Computed values

Formula  Space group  Case  Theory  Result
SnGe3S2Se2  R3m  under an applied pressure of 6 GPa  PET-OMAD-S (machine-learned potential)  lowest zone-centre optic mode frequency (negative when imaginary) 60.28 cm⁻¹
Zr3CuAu2Ga3Sn3  P-1  (010)-plane biaxial strain: -1%  HISS  V/N 18.5 Å3/atom
strontium titanium oxide (SrTiO3)  R-3  -  DFT (PBEsol)  maximum phonon frequency at Γ (simulation cell) 689.0 cm⁻¹
LaRu2P2  I4/mmm  -  WC  average DOS within approximately ±0.2 eV of the Fermi level 0.560 states/eV per atom